| Compound | Symmetry | Method | Result |
|---|---|---|---|
| Ga₂Se₂Te | R3̄m, No. 166 | r²SCAN+rVV10 | heat of formation -0.41 eV atom⁻¹ |
| AsCl₉Cs₃Sb | P3m1, No. 156 | TPSS | effective mass of electrons 0.81 m₀ |